migration of the F atom from a deeper site toward the Sc-terminated (010) surface of ScSi, axes c < a < b, 1.7 F atoms/nm², from its most stable site 2.15 to 4.3 Å deep to that up to 2.15 Å deep / r²SCAN+rVV10 on rescaled rev-vdW-DF2 geometries (remark: not checked against measurements) / ZPE-uncorrected overall barrier 1.91 eV
the reaction IrF6* + B* → IrF5* + BF* on Ir(100) / r²SCAN+rVV10//rev-vdW-DF2 (remark: this method puts whole depositions too far uphill) / reaction energy at infinite separation of the adsorbed species -2.72 eV